{"formula": "amorphous Si₃₆N₂₂C₂₈H₅₄ (SiCN:H, [H] = 39 at.%)", "case": "reaction Si-N + H2S → Si-SH + H-N of one molecule with one Si-N bond, attack on Si (linked to 2 N, 2 C) with N leaving (linked to 1 H, 2 Si, at 121° and 123° to the breaking bond), for one representative linkage of 1.73 Å", "xc": "transition-state theory on r2SCAN+rVV10", "remark": "not checked against measurements; the glass is a bond-switching model; the attacked bond doesn't fully break; no tunnelling or back reaction", "base-10 logarithm of the ZPE-inclusive rate prefactor in s⁻¹ at 25 °C": 11.8, "log10 of the reaction rate constant k in s⁻¹ at 400 °C, starting from the molecular precursor state beside the bond": -1.5, "log10 of the rate in s⁻¹, normalized per bond, at the equilibrium gas loading for 1 bar and 400 °C": -7.5, "base-10 logarithm of the ZPE-inclusive rate prefactor in s⁻¹ at 400 °C": 12.2, "log10 of the reaction rate constant k in s⁻¹ at 900 °C, starting from the molecular precursor state beside the bond": 4.4, "log10 of the rate in s⁻¹, normalized per bond, at the equilibrium gas loading for 1 bar and 900 °C": -2.1}